DFT results

| crystal | space group | method | result |
|---|---|---|---|
| tetragonal Pt2IrCr | No. 99 | r2SCAN meta-GGA | field gradient Vzz (Ir) 1.23 ×10²¹ V/m²; field gradient's asymmetry (Ir) 0.00 |
| BaZrIr | P4/nmm | r2SCAN meta-GGA | field gradient Vzz (Ir) 1.76 ×10²¹ V/m²; field gradient's asymmetry (Ir) 0.00; quadrupole coupling size (Ir) 34.7 MHz; highest NQR line (Ir) 17.3 MHz |
| tetragonal Sn3AuP2 | No. 139 | r2SCAN meta-GGA | field gradient Vzz (Au) -7.61 ×10²¹ V/m²; field gradient's asymmetry (Au) 0.00; quadrupole coupling size (Au) 101 MHz; highest NQR line (Au) 50.3 MHz |
| tetragonal SnNiPt2 | No. 123 | r2SCAN meta-GGA | field gradient Vzz (Pt) -17.7 ×10²¹ V/m²; field gradient's asymmetry (Pt) 0.42 |
| Ba4Ga3Si | Pmm2 | r2SCAN meta-GGA | field gradient Vzz (Si) -2.78 ×10²¹ V/m²; field gradient's asymmetry (Si) 0.90 |
| rhombohedral Sn2AuTe | No. 166 | r2SCAN+rVV10 | field gradient Vzz (Au) 1.99 ×10²¹ V/m²; field gradient's asymmetry (Au) 0.00; quadrupole coupling size (Au) 26.3 MHz; highest NQR line (Au) 13.1 MHz |
| RhPt2B | Pmmn | r2SCAN meta-GGA | field gradient Vzz (Pt) 8.40 ×10²¹ V/m²; field gradient's asymmetry (Pt) 0.12 |
| monoclinic Pt2BaSi2 | No. 15 | r2SCAN meta-GGA | field gradient Vzz (Pt) 21.3 ×10²¹ V/m²; field gradient's asymmetry (Pt) 0.88 |
| MgPtAuIn | P4mm | r2SCAN meta-GGA | field gradient Vzz (Pt) -1.94 ×10²¹ V/m²; field gradient's asymmetry (Pt) 0.00 |
| tetragonal Zn8Ir4Y | No. 139 | r2SCAN meta-GGA | field gradient Vzz (Ir) -28.5 ×10²¹ V/m²; field gradient's asymmetry (Ir) 0.06; quadrupole coupling size (Ir) 562 MHz; highest NQR line (Ir) 281 MHz |
| La4IrGe3 | Pmm2 | r2SCAN meta-GGA | field gradient Vzz (Ir) -19.0 ×10²¹ V/m²; field gradient's asymmetry (Ir) 0.95; quadrupole coupling size (Ir) 375 MHz; highest NQR line (Ir) 214 MHz |
| Pd4AuIn3 | P4/mmm | r2SCAN meta-GGA | field gradient Vzz (Au) -4.11 ×10²¹ V/m²; field gradient's asymmetry (Au) 0.00 |
| orthorhombic GaPt2Ca2 | No. 71 | r2SCAN meta-GGA | field gradient Vzz (Pt) -36.3 ×10²¹ V/m²; field gradient's asymmetry (Pt) 0.73 |
| 2H-AuAlO2 | P63/mmc | r2SCAN meta-GGA | field gradient Vzz (Au) -12.7 ×10²¹ V/m²; field gradient's asymmetry (Au) 0.00; quadrupole coupling size (Au) 169 MHz; highest NQR line (Au) 84.3 MHz |
| triclinic Ir2Ni8Mo | No. 2 | r2SCAN meta-GGA | field gradient Vzz (Ir) -5.41 ×10²¹ V/m²; field gradient's asymmetry (Ir) 0.54 |
| tetragonal AuAgTi4 | No. 123 | r2SCAN meta-GGA | field gradient Vzz (Au) -16.8 ×10²¹ V/m²; field gradient's asymmetry (Au) 0.00; quadrupole coupling size (Au) 223 MHz; highest NQR line (Au) 111 MHz |
| trigonal HgAg2Cs3Cl9 | No. 164 | r2SCAN+rVV10 | field gradient Vzz (Hg) -0.92 ×10²¹ V/m²; field gradient's asymmetry (Hg) 0.00; quadrupole coupling size (Hg) 8.59 MHz; highest NQR line (Hg) 4.30 MHz |
| Ag3HgCl6 | P21/c | r2SCAN+rVV10 | field gradient Vzz (Hg) 14.8 ×10²¹ V/m²; field gradient's asymmetry (Hg) 0.87; quadrupole coupling size (Hg) 139 MHz; highest NQR line (Hg) 77.6 MHz |
| BaCaAl | I4mm | r2SCAN meta-GGA | field gradient Vzz (Ba) -5.70 ×10²¹ V/m²; field gradient's asymmetry (Ba) 0.10; quadrupole coupling size (Ba) 32.5 MHz; highest NQR line (Ba) 16.3 MHz; field gradient's asymmetry (Ca) 0.05 |
| Sr2Ir2In | C2/c | r2SCAN meta-GGA | field gradient Vzz (Ir) -11.8 ×10²¹ V/m²; field gradient's asymmetry (Ir) 0.55 |
| rhombohedral Bi2Au3Rb3 | No. 166 | r2SCAN+rVV10 | field gradient Vzz (Au) -37.2 ×10²¹ V/m²; field gradient's asymmetry (Au) 0.26; quadrupole coupling size (Au) 493 MHz; highest NQR line (Au) 249 MHz |
| orthorhombic PtIrRuV | No. 47 | r2SCAN meta-GGA | field gradient Vzz (Pt) -2.72 ×10²¹ V/m²; field gradient's asymmetry (Pt) 0.76 |
| tetragonal PtRhCrV | No. 119 | r2SCAN meta-GGA | field gradient Vzz (Pt) 6.63 ×10²¹ V/m²; field gradient's asymmetry (Pt) 0.00 |
| rhombohedral Au2PtMg4 | No. 166 | r2SCAN meta-GGA | field gradient Vzz (Au) -6.27 ×10²¹ V/m²; field gradient's asymmetry (Au) 0.00; quadrupole coupling size (Au) 83.0 MHz; highest NQR line (Au) 41.5 MHz |